* clean (-111)-oriented monoclinic HfO2 surface, Si atom (bonded to 4 F, and to O of the surface) of intact adsorbed SiF4, adsorption density 0.76 nm⁻²: HSE06 ΔSCF on r²SCAN+rVV10 geometries (remark: its lab check passed, but had no case like this; at best metastable, as a reacted form is lower) binding energy Eb of the silicon 2p3/2 level with respect to the vacuum level of the surface without adsorbates (calibrated to one measured line) 109.00 eV
* clean β-Si3N4(0001) surface, surface Si atom (bonded to 3 N, and to N of the adsorbate; 0.2 Å below the adsorbate-free surface's top heavy atom; Si-N 1.72 to 1.77 Å, Si-adsorbate N 1.84 Å) beside intact adsorbed Sn(NMe2)4, adsorption density 0.67 nm⁻²: HSE06 ΔSCF on r²SCAN+rVV10 geometries (remark: its lab check passed, but had no case like this; the surface is metastable, as it has a lower form) binding energy Eb of the silicon 2p3/2 level with respect to the vacuum level of the surface without adsorbates (calibrated to one measured line) 107.59 eV, XPS chemical shift of Si 2p3/2 from the substrate component 0.78 eV